Calculated properties

trinickel aluminide (Pm-3m, no. 221), interstitial carbon (C_i) diffusion, CH4/H2 atmosphere at 1 bar per gas, treated as a dilute solid solution with no compound precipitation | r2SCAN+rVV10 + harmonic transition-state theory on rescaled r2SCAN geometries and vibrations (remark: not checked against measurements; run without spin, though r2SCAN would give the crystal moments; beyond the dilute limit, so only a formal value) | log10 P (permeability in atoms/m/s, T = 100 °C): -16.9 | log10 P (permeability in atoms/m/s, T = 400 °C): 3.2 | log10 P (permeability in atoms/m/s, T = 800 °C): 12.7
trinickel silicide (Pm-3m, no. 221), interstitial oxygen (O_i) diffusion, O2 pressure of 1 bar, dilute limit assumed, compound phases excluded | RPBE + harmonic transition-state theory on rescaled r2SCAN geometries and vibrations (remark: not checked against measurements) | log10 P (permeability in atoms/m/s, T = 100 °C): -9.2 | log10 P (permeability in atoms/m/s, T = 400 °C): 2.9 | log10 P (permeability in atoms/m/s, T = 800 °C): 8.6
Al3Sc (Pm-3m), O migration by the interstitial mechanism, under 1 bar each of H2O and H2, as if the solution stayed dilute and no compound formed | r2SCAN+rVV10 + harmonic transition-state theory on rescaled r2SCAN geometries and vibrations (remark: not checked against measurements; beyond the dilute limit, so only a formal value) | log10 P (permeability in atoms/m/s, T = 100 °C): 24.6 | log10 P (permeability in atoms/m/s, T = 400 °C): 22.8 | log10 P (permeability in atoms/m/s, T = 800 °C): 22.1
W (Pm-3n), F migration by the interstitial mechanism, under 1 bar each of HF and H2, as if the solution stayed dilute and no compound formed | r2SCAN+rVV10 + harmonic transition-state theory on rescaled r2SCAN geometries and vibrations (remark: not checked against measurements) | log10 P (permeability in atoms/m/s, T = 100 °C): -54.7 | log10 P (permeability in atoms/m/s, T = 400 °C): -22.6 | log10 P (permeability in atoms/m/s, T = 800 °C): -7.7
hafnium nitride (Fm-3m, no. 225), interstitial hydrogen (H_i) diffusion, 1 × 10⁵ Pa H2, excl. tunneling, ideal dilute solution assumed with no compound forming | r2SCAN + harmonic transition-state theory (remark: not checked against measurements) | log10 P (permeability in atoms/m/s, T = 100 °C): -20.4 | log10 P (permeability in atoms/m/s, T = 400 °C): -2.7 | log10 P (permeability in atoms/m/s, T = 800 °C): 5.5
TiAl (P4/mmm), O migration by the interstitial mechanism, in the fastest direction, nearly isotropic, under 1 bar of O2, as if the solution stayed dilute and no compound formed | PBEsol + harmonic transition-state theory on rescaled r2SCAN geometries and vibrations (remark: not checked against measurements; run without spin, though r2SCAN would give the crystal moments; a lower path may have been missed; reaching this path from the most stable site may cost more; beyond the dilute limit, so only a formal value) | log10 P (permeability in atoms/m/s, T = 100 °C): 51.6 | log10 P (permeability in atoms/m/s, T = 400 °C): 36.6 | log10 P (permeability in atoms/m/s, T = 800 °C): 29.7
titanium disilicide (Fddd, no. 70), interstitial phosphorus (P_i) diffusion, at the energy minimum P displaces one Si and sits on its site, along [100], the direction of fastest diffusion (a ≤ b ≤ c), p(PH3) = p(H2) = 1 bar, dilute-limit approximation, compound formation neglected | r2SCAN + harmonic transition-state theory (remark: not checked against measurements; a lower, broken-up form of the interstitial isn't counted; one saddle of the network is mostly a move of host atoms, with an assumed prefactor; an unconverged hop may be higher) | log10 P (permeability in atoms/m/s, T = 100 °C): -9.4 | log10 P (permeability in atoms/m/s, T = 400 °C): 4.7 | log10 P (permeability in atoms/m/s, T = 800 °C): 11.3
nickel monoaluminide (Pm-3m, no. 221), interstitial bromine (Br_i) diffusion, Br2 pressure of 1 bar, dilute limit assumed, compound phases excluded | r2SCAN+rVV10 + harmonic transition-state theory on rescaled r2SCAN geometries and vibrations (remark: not checked against measurements; the small cell strains the interstitial, raising its energy; the small cell strains the saddle, raising its energy) | log10 P (permeability in atoms/m/s, T = 100 °C): -92.1 | log10 P (permeability in atoms/m/s, T = 400 °C): -43.2 | log10 P (permeability in atoms/m/s, T = 800 °C): -20.6
aluminum (Fm-3m, no. 225), interstitial boron (B_i) diffusion, B2H6/H2 atmosphere at 1 bar per gas, treated as a dilute solid solution with no compound precipitation | r2SCAN+rVV10 + harmonic transition-state theory on rescaled r2SCAN geometries and vibrations (remark: the same calculation in r2SCAN missed its lab check on diffusivities; beyond the dilute limit, so only a formal value) | log10 P (permeability in atoms/m/s, T = 800 °C): 17.1
ruthenium (P6_3/mmc, no. 194), interstitial chlorine (Cl_i) diffusion, highest-D direction, near-isotropic, exposed to HCl and H2 each at 1 bar, Henrian behavior and no compound precipitation assumed | PBEsol + harmonic transition-state theory on rescaled r2SCAN geometries and vibrations (remark: not checked against measurements; the small cell strains the interstitial, raising its energy; the small cell strains the saddle, raising its energy) | log10 P (permeability in atoms/m/s, T = 100 °C): -98.0 | log10 P (permeability in atoms/m/s, T = 400 °C): -46.8 | log10 P (permeability in atoms/m/s, T = 800 °C): -22.9
IrAl (Pm-3m, no. 221), interstitial phosphorus (P_i) diffusion, P2 pressure of 1 bar, dilute limit assumed, compound phases excluded | r2SCAN + harmonic transition-state theory (remark: not checked against measurements; the real crystal is probably full of vacancies, unlike this ideal one; the small cell strains the interstitial, raising its energy; the small cell strains the saddle, raising its energy) | log10 P (permeability in atoms/m/s, T = 100 °C): -72.6 | log10 P (permeability in atoms/m/s, T = 400 °C): -32.4 | log10 P (permeability in atoms/m/s, T = 800 °C): -13.7
titanium (P6_3/mmc, no. 194), interstitial fluorine (F_i) diffusion, fastest diffusion direction, nearly isotropic, p(F2) = 1 bar, assuming a dilute solution and no compound formation | PBEsol + harmonic transition-state theory on rescaled r2SCAN geometries and vibrations (remark: not checked against measurements; beyond the dilute limit, so only a formal value) | log10 P (permeability in atoms/m/s, T = 100 °C): 47.2 | log10 P (permeability in atoms/m/s, T = 400 °C): 34.6 | log10 P (permeability in atoms/m/s, T = 800 °C): 28.8
RhSi (Pnma), O migration by the interstitial mechanism, in the fastest direction, along [010], under 1 bar of O2, as if the solution stayed dilute and no compound formed | r2SCAN + harmonic transition-state theory (remark: not checked against measurements; rough, as the barrier is comparable to kT) | log10 P (permeability in atoms/m/s, T = 100 °C): 12.3 | log10 P (permeability in atoms/m/s, T = 400 °C): 14.6 | log10 P (permeability in atoms/m/s, T = 800 °C): 15.7
iridium (Fm-3m, no. 225), interstitial bromine (Br_i) diffusion, Br2 pressure of 1 bar, dilute limit assumed, compound phases excluded | r2SCAN + harmonic transition-state theory (remark: not checked against measurements; the small cell strains the interstitial, raising its energy; the small cell strains the saddle, raising its energy) | log10 P (permeability in atoms/m/s, T = 100 °C): -149.9 | log10 P (permeability in atoms/m/s, T = 400 °C): -75.2 | log10 P (permeability in atoms/m/s, T = 800 °C): -40.5
titanium monosilicide (Pnma, no. 62), interstitial nitrogen (N_i) diffusion, parallel to [010] (fastest direction), N2 pressure of 1 bar, dilute-solution approximation, ignoring compound precipitation | PBEsol + harmonic transition-state theory on rescaled r2SCAN geometries and vibrations (remark: not checked against measurements) | log10 P (permeability in atoms/m/s, T = 100 °C): -1.1 | log10 P (permeability in atoms/m/s, T = 400 °C): 7.4 | log10 P (permeability in atoms/m/s, T = 800 °C): 11.4
molybdenum (Im-3m, no. 229), interstitial hydrogen (H_i) diffusion, 1 × 10⁵ Pa H2, excl. tunneling, ideal dilute solution assumed with no compound forming | r2SCAN+rVV10 + harmonic transition-state theory on rescaled r2SCAN geometries and vibrations (remark: the same calculation in r2SCAN missed its lab check on activation energies) | log10 P (permeability in atoms/m/s, T = 100 °C): 8.4 | log10 P (permeability in atoms/m/s, T = 400 °C): 13.2 | log10 P (permeability in atoms/m/s, T = 800 °C): 15.4